{"compound": "K2CdBr4", "space_group": "C2/m", "method": "DFT (LDA)", "remark": "doubtful: it relaxed to a cell whose proportions differ from the given one's by over 8%", "heat of formation [eV atom⁻¹]": -1.7}